First-principles data

CuZn2InSe4 (space group I-42m), (001) surface / the study of adsorption in HSE06+D4 (starting from r²SCAN's structures) / CO adsorption energy (HSE06+D4): -0.26 eV
Na2AgF4 (sodium silver fluoride) (space group P21/c, monoclinic), (10-2) slab / the study of adsorption in HSE06+D4 (starting from r²SCAN's structures) / CO adsorption energy (HSE06+D4): -0.20 eV
InGaTe (space group P3m1), (01-11) surface / the study of adsorption in HSE06+D4 (starting from r²SCAN's structures) (remark: on one of two sides that nearly tie) / CO adsorption energy (HSE06+D4): -0.15 eV